Computed values

Co(iPr-dad)2 adsorbed on Co/Si-terminated CoSi2(110) (iPr-dad: 1,4-diisopropyl-1,4-diazabutadiene) was studied in RPBE//rev-vdW-DF2 (remark: the same calculation in rev-vdW-DF2 missed its lab check), where its adsorption energy, with more negative values meaning stronger binding equals 0.46 eV and its energy of formation from Co(s), CH4(g), NH3(g) and H2(g) equals 20.08 eV.